| crystal | space group | system | method | remark | heat of formation [eV atom⁻¹] |
|---|---|---|---|---|---|
| AgScInAl | Pmmm | - | vdW-DF | doubtful: it includes the strain energy of another functional's geometry | -0.2 |
| FeCo6Ge | P-6m2 | - | r2SCAN | - | 0.0 |
| CaAl2Se2S2 | P-4 | - | HSE06 | - | -1.4 |
| Ti2AuAg | Pmma | - | MACE-MPA-0 (machine-learned potential) | - | -0.2 |
| Nb2PdS4 | C2/m | - | LDA | - | -1.2 |
| stannite-type copper cadmium tin selenide | - | - | PET-MAD-S 1.6+D3(BJ) (machine-learned potential) | - | -0.4 |
| InSnTe | R-3m | - | rev-vdW-DF2 | - | -0.2 |
| Li3NiH6 | C2/m | - | MS1 | doubtful: it includes the strain energy of another functional's geometry | -0.3 |
| Mg2PdO3 | Immm | - | PBEsol | - | -1.8 |
| LuPo (lutetium polonide) | P6_3/mmc | - | WC | - | -0.7 |
| In3B5N5P3 | P3m1 | - | vdW-DF3-opt1 | doubtful: it includes the strain energy of another functional's geometry | 0.2 |
| Cd2Be3Te5 | I-4m2 | - | HSE06 | - | -0.5 |
| Ba2SnO2S2 | P2_1/m | - | LAK | - | -2.1 |
| Hg3S2Te | Cc | Cc order | PET-OMat-S (machine-learned potential) | - | -0.1 |
| Pb4CdSe2Te3 | R3m | - | MACE-MPA-0 (machine-learned potential) | - | -0.5 |
| RbAuS2 | Cmcm | - | LDA | doubtful: it includes the strain energy of another functional's geometry | -0.6 |
| Ta4Pt5Pd | P4/mmm | - | r2SCAN | - | -0.6 |
| W2HfS5Te | P3m1 | - | vdW-DF2 | doubtful: it includes the strain energy of another functional's geometry | -0.8 |
| Hf5Fe4Ge | P4/mmm | - | r2SCAN | doubtful: the cells may be in different spin or electronic states, so their differences needn't come from the stated change | -0.1 |
| Pt2Cu4Al | C2/m | - | r2SCAN | doubtful: it includes the strain energy of another functional's geometry | -0.3 |
| SrCo2O3 | Cmmm | - | PBEsol | - | -1.4 |
| KGaS2 (potassium gallium disulfide) | I-42d | - | PBEsol | - | -1.0 |
| V3NP | I4/mcm | - | r2SCAN | - | -0.9 |
| Hf3PtS8 | P-3m1 | - | r2SCAN+D3(BJ) | - | -1.5 |